Calculated properties

PBEsol+DMFT run on CrHf2NbN4 in No. 12, at the lattice parameters of CrTi2NbN4 finished: computed band gap = 0.00 eV
PBEsol run on Cd2SeTe in P-4m2, +1% uniaxial strain along [100] finished: computed band gap = 0.39 eV
HSE06 run on MgHgS2 in No. 156 finished: computed band gap = 1.75 eV
HSE06 run on Sc4PtAu2Ga in No. 166, at the lattice parameters of Sc4PtCu2Ga finished: computed band gap = 0.00 eV
r2SCAN+rVV10 run on Hf2VS2Se4 in No. 164, +1.6% uniaxial deformation along [0001] finished: computed band gap = 0.00 eV
TPSSh run on Cu4Zn2SnGeSe8 in No. 5 finished: computed band gap = 0.71 eV
r2SCAN+D3(BJ) run on C2H6Br5SeTa in No. 36, -0.8% biaxial strain parallel to (100) finished: computed band gap = 2.23 eV
OFR2 run on Co4PdPt3 in P-6m2 finished: computed band gap = 0.00 eV
LDA run on WOBr4 in No. 79, ε_biax = -2.25% in the (001) plane, all other strains zero finished: computed band gap = 0.94 eV
r2SCAN run on AuAg4CuSn4 in No. 6, +1% biaxial strain parallel to (001) finished: computed band gap = 0.00 eV
rMS-RPBEl run on CaPdBN in No. 129, +1% biaxial strain parallel to (110) finished: computed band gap = 0.00 eV
SCAN run on AgScTe2 in I-42d finished: computed band gap = 1.58 eV
r2SCAN+rVV10 run on YbCl2 in No. 164 (remark: 4f levels left out) finished: computed band gap = 5.97 eV
HSE06@PBE run on BeCl2 in No. 72, at the lattice parameters of BeBr2 finished: computed band gap = 7.60 eV
r2SCAN run on Ba3MgTa2Se9 in No. 164 finished: computed band gap = 0.20 eV
r2SCAN+SOC run on Sc5IrGa2 in No. 139, at the lattice parameters of Ti5IrGa2 finished: computed band gap = 0.00 eV